DFT results

- Zr2SiAsTe2 in P-4m2: r2SCAN meta-GGA mean atomic volume 24.2 Å^3/atom
- tetragonal Gd2Pd2Cd in P4/mbm: r2SCAN meta-GGA modulus of elasticity in shear 29 GPa, modulus of elasticity in tension 79 GPa
- orthorhombic AgCd2GaS4 in Pmn21: r2SCANh net magnetization 0.00 μB/atom
- rhombohedral Ba4BiO6 in R-3c: r2SCAN meta-GGA mean atomic volume 19.1 Å^3/atom
- monoclinic Ta2NiSi2(2 0 -1) in C2/m, NM calculation: r2SCAN meta-GGA surface formation energy 2.29 J m⁻²
- trigonal Ca3La2Ag2ZrF18 in P3, NM calculation: PBE0 calculated minimum vertical gap between the valence and conduction bands 6.73 eV, theoretical density 4.81 g/cc
- monoclinic Mo3Rh4 in P21/m: r2SCAN meta-GGA Wulff-shape surface energy Σγ_hkl A_hkl/ΣA_hkl 2.72 J m⁻², flatness of the equilibrium crystal shape 1.04, elongation of the Wulff shape 1.01, sphericity of the Wulff shape 0.95, formation energy E_f of 5 nm NPs 0.108 eV per atom
- rhombohedral Mg2Ga2O5 in R3m: HSE06 with spin-orbit coupling where it matters, over all directions CBM effective mass 0.30 m_e
- cristobalite-like GeSe2(1 1 0) in I-42d: r2SCAN+rVV10 surface formation energy 0.48 J m⁻²
- trigonal FeCu3Al6 in P3m1: r2SCAN meta-GGA r.m.s. velocity on the Fermi surface 5.27 10⁵ m/s, a-axis plasma frequency 4.09 eV, b-axis plasma energy ħω_p 4.09 eV, ωp,c 1.83 eV
- PdSbTe in P213, neutral Sb vacancy: r2SCAN meta-GGA change in net magnetic moment per vacancy 0.00 μ_B
- cubic WMo3 in Fm-3m: DFT-LDA E_f -0.01 eV per atom
- rhombohedral Sc2AuZn16(01-12) in R3m: r2SCAN meta-GGA surface formation energy 1.21 J m⁻²
- Ta4MoSb4 in I4/m, (110) surface: r2SCAN meta-GGA vacuum work function 3.93 eV
- Ag2GeS3 in Cmc21, (100) surface: r2SCAN+rVV10 ionization potential 5.92 eV
- cubic Mn5Al8 in I-43m: r2SCAN meta-GGA r.m.s. velocity on the Fermi surface 1.60 10⁵ m/s, a-axis plasma frequency 1.32 eV, b-axis plasma energy ħω_p 1.32 eV, ωp,c 1.32 eV
- monoclinic SrAlSiN3 in Cc: r2SCAN+rVV10 mean atomic volume 12.2 Å^3/atom
- tetragonal Na2BaHg2O4 in P4/nbm: r2SCAN meta-GGA E_f -1.26 eV per atom
- MgNi2O3(O2) in Cmcm, (041) surface: r2SCAN meta-GGA surface formation energy 0.54 J m⁻²
- cubic Sr6ZrO8 in Fm-3m: HSE06 hybrid DFT mean atomic volume 17.3 Å^3/atom
- cubic CaIn5O8(1 0 0) in F-43m: r2SCAN meta-GGA vacuum work function 3.82 eV
- cubic LaAlO3: DD-r2SCANH with spin-orbit coupling calculated band-gap energy 5.76 eV [observed: LaAlO3 (perovskite, R-3c): band gap 5.6 eV]
- Au8Zn2Sb in C2/m, (51-1) surface: r2SCAN meta-GGA vacuum work function 4.97 eV
- monoclinic NiIr3Ge4 in Pm: r2SCAN meta-GGA incompressibility 179 GPa
- hexagonal LaAl2 in P6/mmm: r2SCAN meta-GGA E_f -0.51 eV per atom [observed: LaAl2 (Fd-3m): formation enthalpy -36 kcal/mol (298 K)]
- A15 Mo3Ge, neutral molybdenum monovacancy, at the Mo-rich extreme: r2SCAN meta-GGA formation energy 1.92 eV
- orthorhombic Sc3Cu4Ge4 in Immm: r2SCAN+rVV10 mean atomic volume 15.6 Å^3/atom
- monoclinic AgC3O3N2H3S(1 0 -1) in P21/c: r2SCAN+rVV10 EA (semi-local DFT) 2.85 eV, semilocal IP 6.47 eV
- zinc-blende BePo in F-43m: r2SCAN+rVV10 mean atomic volume 25.0 Å^3/atom
- monoclinic Bi14O20(SO4) in Cm, (0 1 0) surface plane: r2SCAN meta-GGA surface formation energy 0.64 J m⁻²
- monoclinic TaNb5C4(1 1 -2) in C2/m: r2SCAN+rVV10 surface formation energy 2.47 J m⁻²
- rhombohedral Nd2Ga2Te(01-15) in R-3m: r2SCAN meta-GGA surface formation energy 0.81 J m⁻²